| formula | symmetry | case | functional | remark | result |
|---|---|---|---|---|---|
| (1 0 0) MgLaPt surface | P4/nmm | 4.2 Å film | HSE | - | theoretical VBM–CBM gap 0.0 eV |
| (0 1 0) CoPdAu2Sn4 surface | C2/m | 8.3 Å film | r²SCAN | - | DOS within ~0.2 eV of EF 0.633 states/eV per atom |
| CsAlSe2 | C2/c | - | HSE | - | unit-cell edge length a 7.921 Å; b-axis lattice constant 12.83 Å; unit-cell edge length c 6.060 Å; mass density 3.709 g/cc; average nearest-neighbor distance 2.753 Å; β (conventional cell) 112.4 degrees |
| (0 0 1) YAu2 surface | I4/mmm | 8.9 Å film | HSEsol | - | E_vac − EF 4.8 eV |
| LiFeO3 | R-3 | neutral H interstitial, 40-atom cell | HSE12s | - | theoretical occupied-unoccupied gap 2.067 eV; net magnetic moment of the simulation cell (spin only) 1 μ_B; largest atomic spin magnetic moment 3.218 μ_B |
| Hf3Pd3Zn2 | P6_3/mcm | - | GGA-PBEsol | doubtful: the average over energy may be far from the value at the Fermi level itself, and can even change the other way | DOS within ~0.4 eV of EF 0.636 states/eV per atom |
| Co6PdNi | P3m1 | (11-20) surface, 6.3 Å film | r2SCAN+rVV10 | - | theoretical VBM–CBM gap 0.0 eV |
| BiAs3S6 | P21/m | Te substituting for S (site 1 of 6), 1 in 24 | BEEF-vdW | - | theoretical width of the largest electronic gap close to EF 0.925 eV; theoretical occupied-unoccupied gap 0.925 eV |
| La3Ru2Sn7 | P2/m | neutral La interstitial (La_{i}), 24-atom cell, from the pure elements | optB88-vdW | doubtful: it includes the strain energy of another functional's geometry | E_form 3.5 eV |
| MgRuO4 | - | (001) film, about 8 Å thick ({101} on the underlying tetragonal axes), with S for the outermost O | r²SCAN | doubtful: the cells may be in different spin or electronic states, so their differences needn't come from the stated change | magnetic moment 0.3 μB per atom |
| (1 1 0) TiNi2Ga surface | P4/mmm | 6.4 Å film | HSE | - | theoretical VBM–CBM gap 0.0 eV |
| SrLa2O4 | Fd-3m | - | r²SCAN | - | theoretical width of the largest electronic gap close to EF 4.255 eV; theoretical occupied-unoccupied gap 4.255 eV |
| Cd7Se6Te | R3m | - | HSE03 | - | theoretical width of the largest electronic gap close to EF 0.654 eV; theoretical occupied-unoccupied gap 0.654 eV |
| (11-20) IrCo2Pt surface | R-3m | 5.3 Å film | PBEsol+SOC | doubtful: it includes the strain energy of another functional's geometry | E_surf 2.7 J/m2 |
| ordered Sn0.1Ge0.3Si0.6 | Imm2 | neutral vacancy on the Ge sublattice (V_{Ge}) (site 3 of 3), 30-atom cell, from the pure elements | GGA-PBEsol | doubtful: a label or description may not fit the structure that was computed | E_form 1.1 eV |
| ZnSbI | Cmcm | neutral I on the Zn site (I_{Zn}), 30-atom cell | r2SCAN+D3(BJ) | - | average outward movement of the atoms coordinating the defect site 0.445 Å; maximum displacement of a host atom from its unrelaxed position 0.563 Å |
| (0 0 1) La2Pd2Au3 surface | C2/m | 20.1 Å film | GGA-PBEsol | - | theoretical VBM–CBM gap 0.0 eV |
| Cd2SnSiAs4 | I-42m | - | HSE | - | DOS within ~0.4 eV of EF 0.069 states/eV per atom |
| Hf2Ti3Rh | R-3m | neutral vacancy on the Hf sublattice (V_{Hf}), 24-atom cell, from the pure elements | r²SCAN | - | E_form 3.9 eV |
| (11-20) Mn4ZnGaC2 surface | P-6m2 | 4.3 Å film | r²SCAN | doubtful | E_vac − EF 4.1 eV |
| In3Ga2AlGeSb5 | C2 | close pair | GGA-PBEsol | - | pair interaction energy (negative = attractive) 0.070 eV |
| MnFe3PdNi | Pm | Au incorporated on the Pd sublattice (Au_{Pd}), 1 in 6 | HSE | doubtful: a reported test of magnetic order or of stability may not show what is said of it | net magnetic moment of the simulation cell (spin only) 86.63 μ_B; largest atomic spin magnetic moment 3.936 μ_B |
| Ta5GaSi2 | Fmmm | Cd incorporated on the Ga sublattice (Cd_{Ga}), 1 in 4 | HSE | - | DOS within ~0.4 eV of EF 0.207 states/eV per atom |
| Sr2MgIn7 | P-4m2 | neutral C interstitial defect (C_{i}), 30-atom cell, from the pure elements | MACE-MPA-0 (machine-learned potential) | - | E_form 2.9 eV |
| TiMnRuSn | F-43m | Ni incorporated on the Mn sublattice (Ni_{Mn}), 1 in 8 | r²SCAN | - | DOS within ~0.4 eV of EF 0.537 states/eV per atom; spin polarization near the Fermi level -60.05 %; net magnetic moment of the simulation cell (spin only) 6.667 μ_B; largest atomic spin magnetic moment 3.662 μ_B |
| ScZnIn2 | Cmcm | - | r²SCAN | - | DOS within ~0.4 eV of EF 0.398 states/eV per atom |
| (11-20) NiSnSb2 surface | P3m1 | 4.1 Å film | r²SCAN | doubtful: it includes the strain energy of another functional's geometry | E_surf 0.4 J/m2 |
| HfNbMn2 | P4/mmm | (110) surface, 8.7 Å film | GGA-PBEsol | - | average nearest-neighbor distance 2.574 Å; distance between the top and bottom atomic planes of the slab 6.753 Å; minimum nearest-neighbour distance 2.511 Å |
| Hf8Sn | I4/mmm | - | PET-OMat-S (machine-learned potential) | - | Voigt–Reuss–Hill shear modulus 48.36 GPa; VRH Young's modulus 125.2 GPa; elastic constant C11 161.4 GPa; elastic constant C12 61.72 GPa; elastic constant C13 80.47 GPa; elastic constant C33 145.9 GPa |
| (0 1 0) Ba2SbSnP surface | P2_1/m | 9.2 Å film | HSE | - | EA 2.4 eV |
| HfTiZr4Ga4 | P4/m | - | r²SCAN | - | E_form -0.6 eV/atom |
| Hf5AlPb2 | I4/mcm | - | optPBE-vdW | - | theoretical VBM–CBM gap 0.0 eV |